Computed values

Task: estimate the phonons alone in PBEsol, with the spins held in order, at 300 K result for the Mn-Ni compound MnNi$_7$ (Fm$\bar{3}$m).
Answer: electron-phonon resistivity ρ$_e$-ph at T = 300 K 3.59 uOhm cm and phonon-limited electron mean free path at 300 K 39.4 nm

Q: What does the Boltzmann equation for a metal (on r2SCAN's electron-phonon coupling, with PBEsol's spin-orbit correction) give for the molybdenum rhenium aluminum silicide MoReAl$_2$Si$_2$ (P4mm) (spin-orbit: if heavy)?
A: The electron-phonon resistivity ρ$_e$-ph at T = 300 K is 92.71 uOhm cm, the lowest principal value of ρ$_e$-ph at 300 K from r2SCAN with any correction for spin-orbit interaction is 66.54 uOhm cm, the r2SCAN electrical resistivity anisotropy ratio (max/min, including any SOC correction) is 6.52, the r2SCAN electron mean free path at 300 K, including any spin-orbit correction is 4.6 nm, the r2SCAN Drude scattering time τ of electrons at 300 K, including any SOC correction is 9.6 fs and the 300 K resistivity of 8-nm-wide square nanowires from r2SCAN, corrected for spin-orbit interaction where applicable is 98.4 uOhm cm.